Calculations on a rearranged form of fluorinated α-Al2O3(1-102), with terminal F and bridging F, after replacing 1.6 O per nm² by 2 F each (1.22 nm² cell) with r2SCAN+rVV10 (remark: a rebuilt layer, which a real surface needn't reach) yield a mean net atomic charge (Bader) before modification, surface Al that gains 1 added F neighbors of 2.60 e, a ⟨q_Bader⟩ after modification, surface Al coordinated by 1 added F of 2.62 e, an avg. length of intact Al–F/Al–O back bonds, before modification, surface Al binding 1 added F of 1.877 Å and an average length of intact back bonds to F and O after modification, for surface Al bonded to 1 added F of 1.883 Å.

With r2SCAN+rVV10, we obtain for bare Pd(100) following chlorine adsorption, 0.8 × 10¹⁴ cm⁻² Cl added (1.21 nm² cell) (remark: its electronic state is in doubt; r2SCAN+rVV10's magnetism here may be an artefact) a mean net atomic charge (Bader) before modification, surface Pd that gains 1 added Cl neighbors of -0.03 e, a ⟨q_Bader⟩ after modification, surface Pd coordinated by 1 added Cl of 0.07 e, a dbb(Pd–Pd), mean over intact back bonds, before modification, surface Pd bonded to 1 added Cl of 2.745 Å and a ⟨d(Pd–Pd)⟩ of the intact back bonds after modification for surface Pd bonded to 1 of the added Cl atoms of 2.769 Å.

With r2SCAN+rVV10, we obtain for initially clean anatase TiO₂(001) after adsorption of 3.1 HCl/nm² (1.28 nm² cell) (remark: a rebuilt layer, which a real surface needn't reach; the starting surface has a lower form) a mean net atomic charge (Bader) before modification, surface O that gains 1 added H neighbors of -1.10 e, a ⟨q_Bader⟩ after modification, surface O coordinated by 1 added H of -1.13 e, an avg. O-Ti back bond length, surface before modification, intact bonds, surface O with 1 added H of 2.195 Å and a mean bond distance from surface O carrying 1 added H to its back-bonded Ti neighbours, intact bonds, after modification of 1.748 Å.

Calculations on the clean (2×2) adatom-reconstructed Si(111) surface, with rest atoms, after uptake of 7.8 I atoms/nm² (1.53 nm² cell) with r2SCAN+rVV10 (remark: a rebuilt layer, which a real surface needn't reach) yield a mean net atomic charge (Bader) before modification, surface Si that gains 1 added I neighbors of 0.02 e, a ⟨q_Bader⟩ after modification, surface Si coordinated by 1 added I of 0.44 e, a dbb(Si–Si), mean over intact back bonds, before modification, surface Si bonded to 1 added I of 2.394 Å and a ⟨d(Si–Si)⟩ of the intact back bonds after modification for surface Si bonded to 1 of the added I atoms of 2.358 Å.

Calculations on initially bare α-quartz SiO2(0001), closed by siloxane bridges, after replacing 7.0 O per nm² by S (1.44 nm² cell) with r2SCAN+rVV10 yield a mean net atomic charge (Bader) before modification, surface Si that gains 1 added S neighbors of 3.35 e, a ⟨q_Bader⟩ after modification, surface Si coordinated by 1 added S of 3.24 e, an avg. Si-O back bond length, surface before modification, intact bonds, surface Si with 1 added S of 1.612 Å and a mean bond distance from surface Si carrying 1 added S to its back-bonded O neighbours, intact bonds, after modification of 1.619 Å.

Calculations on initially bare rutile SnO2(110), after replacing 3.1 O per nm² by S (1.29 nm² cell) with r2SCAN+rVV10 (remark: sensitive to the slab's thickness) yield a mean net atomic charge (Bader) before modification, surface Sn that gains 1 added S neighbors of 2.56 e, a ⟨q_Bader⟩ after modification, surface Sn coordinated by 1 added S of 2.40 e, an avg. Sn-O back bond length, surface before modification, intact bonds, surface Sn with 1 added S of 2.086 Å and a mean bond distance from surface Sn carrying 1 added S to its back-bonded O neighbours, intact bonds, after modification of 2.088 Å.

With r2SCAN+rVV10, we obtain for Cl-terminated Ge(111) (one Cl per top Ge) with 2.4 O per nm² adsorbed (1.25 nm² cell) (remark: a rebuilt layer, which a real surface needn't reach) a mean net atomic charge (Bader) before modification, surface Ge that gains 1 added O neighbors of 0.26 e, a ⟨q_Bader⟩ after modification, surface Ge coordinated by 1 added O of 0.88 e, a dbb(Ge–Ge), mean over intact back bonds, before modification, surface Ge bonded to 1 added O of 2.439 Å and a ⟨d(Ge–Ge)⟩ of the intact back bonds after modification for surface Ge bonded to 1 of the added O atoms of 2.411 Å.